DFT results

With r2SCAN+rVV10, we obtain for XeF2 on clean Pd(111) (undissociated, 0.95 molecules/nm²) (remark: at best metastable, as a reacted form is lower in r2SCAN+rVV10) a shortest bond from adsorbate F to surface Pd of 2.14 Å and a largest change in Xe-F bond length on adsorption of 0.211 Å.